Simulation summary

scandium monotelluride [P6$_{3}$/mmc, #194], Sb substituting for Sc, 1/16 substitution | r2SCAN | density of states within about 0.4 eV of the Fermi level 0.670 states/eV per atom
AlNiSc$_{2}$ [Pmm2, #25], neutral Ni vacancy, simulation box of 32 atoms | r²SCAN+rVV10 | density of states within about 0.4 eV of the Fermi level 0.594 states/eV per atom
RuCu8Al3 [P3m1] | HSE06 | density of states within about 0.4 eV of the Fermi level 0.270 states/eV per atom
AlNiRuNb [F-43m, #216], Au substituting for Ru, 1/8 substitution | HSE06 | density of states within about 0.4 eV of the Fermi level 0.625 states/eV per atom
GaV$_{3}$N [Cmcm, #63], neutral Ga vacancy, simulation box of 30 atoms | HISS | density of states within about 0.4 eV of the Fermi level 0.442 states/eV per atom
Ti$_{3}$ScP$_{2}$ [I4mm, #107] | MS-PBEl | density of states within about 0.4 eV of the Fermi level 0.749 states/eV per atom
ordered W$_{0.75}$Mo$_{0.25}$ [P4/mmm, #123], neutral H at an interstitial site, simulation box of 32 atoms | HSE06 | density of states within about 0.4 eV of the Fermi level 0.362 states/eV per atom
Al$_{8}$V$_{4}$Sc [I4/mmm, #139], Zn substituting for Al (10-fold site), 1/16 substitution | TM | density of states within about 0.4 eV of the Fermi level 0.721 states/eV per atom